Calculated properties

Calculations on the (1 1 0) surface plane of L10 NiCu (3.5 Å slab) with r2SCAN meta-GGA (remark: doubtful: it includes the strain energy of another functional's geometry) yield a surface formation energy of 2.05 J m⁻².
With DFT (PBE), we obtain for calcium iron arsenide [Fmmm] (remark: doubtful) an electronic density of states near the Fermi level (within about 0.4 eV) of 0.690 states/eV per atom.
Calculations on bismuth at the tin position in ordered Sn$_{0.5}$Si$_{0.5}$C [P6$_{3}$mc] (25% Bi doping) with DFT (PBE) yield a lattice constant a of 3.347 angstrom, a c lattice constant of 11.80 angstrom, a mean dopant–neighbour distance over the 4 closest atoms of 2.526 angstrom and a ΔV/V (per-atom volumes) of 7.205 %.
Calculations on aluminum at the silicon position (site 2 of 2) in alpha-trisilicon tetranitride [P31c] (1/12 substitution) with DFT-LDA (remark: doubtful: it includes the strain energy of another functional's geometry) yield a substitutional energy of 1.55 eV.
With DFT (PBE), we obtain for LaYO2H2 [P4/nmm] a volume per atom of 14.1 A^3/atom.
Calculations on the (001) surface of Ni3Sn2Bi2 [C2/m] (15.7 Å film) with r2SCAN meta-GGA yield a surface formation energy of 0.66 J m⁻².
Calculations on the (11$\bar{2}$0) surface plane of NiAs-type chromium(II) telluride (6.1 Å slab) with r2SCAN meta-GGA yield a WF of 4.34 eV.
With DFT (PBEsol), we obtain for a neutral oxygen vacancy (next to 2 Ge and 1 Si) in ordered Ge$_{0.5}$Si$_{0.5}$O$_{2}$ [Cmmm] (in-plane biaxial strain of -1.5%, (001)-oriented ({001} in the tetragonal setting), supercell size 24 atoms, elemental reference states) an E$_{f}$ of 4.88 eV.
With AM05, we obtain for TiGe$_{3}$N$_{4}$O$_{2}$ [P1] (remark: doubtful: it includes the strain energy of another functional's geometry) a mixing enthalpy with respect to Cmc21 Ti$_{2}$N$_{2}$O and Cmc21 Ge$_{2}$N$_{2}$O of 24.90 meV/atom.
Calculations on the (1 1 0) surface plane of TaTi [Pm$\bar{3}$m] (9.3 Å slab) with rev-vdW-DF2 yield a WF of 4.71 eV.
Calculations on Zn2SnSiO6 [Cm] with DFT (PBE) yield a theoretical density of 5.002 g/cc, a mean nearest-neighbour (NN) spacing of 1.886 angstrom, a lattice constant a of 11.18 angstrom, a lattice constant b of 3.036 angstrom, a c lattice constant of 8.030 angstrom and a β angle of the conventional unit cell of 114.5 °.
Calculations on neutral tin on the niobium site in A15 niobium stannide [Pm$\bar{3}$n] (supercell size: 32 atoms) with DFT (PBEsol) yield an electronic density of states near the Fermi level (within about 0.4 eV) of 0.918 states/eV per atom.